W₃MoRu₂ (Amm2, No. 38)
functional: DFT (PBE)
remark: doubtful: the average over energy may be far from the value at the Fermi level itself, and can even change the other way
N(E) within ~0.4 eV of EF: 0.836 states/eV per atom

MoRu₃ (P6₃/mmc, No. 194)
functional: r2SCAN meta-GGA
N(E) within ~0.4 eV of EF: 0.938 states/eV per atom

ZrTiSi₂ (Pmc2₁, No. 26), As at the Si position (next to 2 Si, 3 Ti and 4 Zr), site fraction 1/16
functional: DFT (PBE)
N(E) within ~0.4 eV of EF: 0.369 states/eV per atom

Pt₄NiSi₅ (P3m1, No. 156)
functional: LAK
N(E) within ~0.4 eV of EF: 0.354 states/eV per atom

InVC₂ (P3m1, No. 156)
functional: LAK
N(E) within ~0.4 eV of EF: 0.326 states/eV per atom

FeCoSi₄ (R-3m, No. 166), Ga at the Fe position, site fraction 1/4
functional: DFT (PBEsol)
N(E) within ~0.4 eV of EF: 0.419 states/eV per atom

Hf3Nb3C5 (Cm)
functional: DFT-LDA
N(E) within ~0.4 eV of EF: 0.296 states/eV per atom

LuOs₃B₂ (P6/mmm, No. 191), Pt at the Os position, site fraction 1/18
functional: DFT (PBEsol)
N(E) within ~0.4 eV of EF: 0.531 states/eV per atom

AgAl (R-3m, No. 166)
functional: DFT (PBE)
N(E) within ~0.4 eV of EF: 0.338 states/eV per atom

Pt₂GeSi (Pmc2₁, No. 26)
functional: DFT (PBEsol)
N(E) within ~0.4 eV of EF: 0.266 states/eV per atom

Ti₂NbN₃ (I4/mmm, No. 139), W at the Nb position, site fraction 1/5
functional: DFT (PBEsol)
N(E) within ~0.4 eV of EF: 0.431 states/eV per atom

SnSi5Ge3C3 (Cm)
functional: GFN1-xTB (tight binding)
N(E) within ~0.4 eV of EF: 0.117 states/eV per atom
energy of mixing ΔE_mix (reference states: SnSi₅Ge₆ and SnSi₅C₆, both in space group Cm): 166.9 meV per atom

Ga2AsSb (R3m), Sn substituting for Sb (site 2 of 2), 1 in 8
functional: DFT (PBEsol)
N(E) within ~0.4 eV of EF: 0.093 states/eV per atom

IrAl (P3m1, No. 156), -3% biaxial strain in the (0001) plane
functional: DFT (PBE)
N(E) within ~0.4 eV of EF: 0.543 states/eV per atom

1T-TiTe₂ (P-3m1, No. 164)
functional: DFT-LDA
N(E) within ~0.4 eV of EF: 0.492 states/eV per atom

HfZrTiN3 (P3m1), neutral N vacancy (next to 3 Hf and 3 Zr), 24-atom cell
functional: DFT (PBE)
N(E) within ~0.4 eV of EF: 0.382 states/eV per atom